First-principles data

amorphous In-Ga-Zn oxide (In:Ga:Zn = 1:3:2), Ga atom (bonded to 4 O; 2.83 Å from the defect) at an O vacancy (charge +2; the missing O was bonded to 3 Ga; nearest metals Ga at 2.3 Å, Ga at 2.6 Å, Ga at 2.8 Å, Ga at 2.8 Å and Zn at 2.9 Å); LAK on r2SCAN geometries (remark: such values missed their lab check; a learned potential made the glass); NQCC C_Q for Ga-71: 25.8 MHz